DFT results

| formula | symmetry | system | functional | remark | result |
|---|---|---|---|---|---|
| Pd3Te2 | R32 | - | SG4 | - | electronic density of states near the Fermi level (within about 0.2 eV) 0.340 states/eV per atom |
| (100) ordered Y2Si0.5Ge0.5S surface | I-4m2 | 14.1 Å film | DFT-r2SCAN | - | electronic density of states near the Fermi level (within about 0.2 eV) 0.178 states/eV per atom |
| MnSn2Y6 | - | (10-10) surface slab, about 14 Å thick (on the ordered crystal's own axes), with Ge for the outermost Sn | DFT-PBEsol | - | electronic density of states near the Fermi level (within about 0.2 eV) 0.897 states/eV per atom; largest local magnetic moment (spin contribution) 2.630 μ_B |
| AlGeSc | - | (100) surface slab, about 8 Å thick (on the ordered crystal's own axes) | DFT (LDA) | - | electronic density of states near the Fermi level (within about 0.2 eV) 0.536 states/eV per atom |
| V8Mo | I4/mmm | (101) surface, 11.3 Å film | MVS | - | electronic density of states near the Fermi level (within about 0.2 eV) 1.227 states/eV per atom |
| (001) ordered InP0.2As0.8 surface | I4/mmm | 14.0 Å film | optPBE-vdW | - | electronic density of states near the Fermi level (within about 0.2 eV) 0.586 states/eV per atom |
| MoPdTa2 | P4/mmm | - | DFT (LDA) | - | electronic density of states near the Fermi level (within about 0.2 eV) 0.834 states/eV per atom; average vF 4.213 10⁵ m/s |
| B3Ir2 | P6_3/mmc | - | HSE12 | - | electronic density of states near the Fermi level (within about 0.2 eV) 0.164 states/eV per atom |
| Au4Ag5In | - | (100) film, about 7 Å thick (on the ordered crystal's own axes), with Li for the outermost Ag | TM | doubtful | electronic density of states near the Fermi level (within about 0.2 eV) 0.248 states/eV per atom |
| RuB (ruthenium monoboride) | - | (11-20) surface slab, about 7 Å thick, with Os for the outermost Ru | DFT (LDA) | - | electronic density of states near the Fermi level (within about 0.2 eV) 0.628 states/eV per atom |
| Fe2NiSe4 | C2/m | - | DFT-r2SCAN | doubtful | electronic density of states near the Fermi level (within about 0.2 eV) 0.617 states/eV per atom; spin polarization P close to the Fermi level -12.60 %; largest local magnetic moment (spin contribution) 2.264 μ_B |
| (010) NbTa4Ti2 surface | P-1 | 18.3 Å film | DFT-r2SCAN | - | electronic density of states near the Fermi level (within about 0.2 eV) 1.335 states/eV per atom |
| (110) ordered MgZr0.5Ti0.5 surface | P4mm | 10.5 Å film | DFT-PBEsol | - | electronic density of states near the Fermi level (within about 0.2 eV) 1.200 states/eV per atom |
| (110) CoRh surface | I4_1/amd | 10.2 Å film | DFT-PBEsol | - | electronic density of states near the Fermi level (within about 0.2 eV) 1.729 states/eV per atom; spin polarization P close to the Fermi level -12.11 %; largest local magnetic moment (spin contribution) 1.954 μ_B |
| Co2Cu3Al2 | R3m | (11-20) surface, 6.5 Å film | DFT-PBEsol | - | electronic density of states near the Fermi level (within about 0.2 eV) 0.743 states/eV per atom; largest local magnetic moment (spin contribution) 1.773 μ_B |
| (101) Cr4FeNb5 surface | P4/mmm | 12.0 Å film | DFT-r2SCAN | - | electronic density of states near the Fermi level (within about 0.2 eV) 0.823 states/eV per atom; spin polarization P close to the Fermi level -23.03 %; largest local magnetic moment (spin contribution) 3.529 μ_B |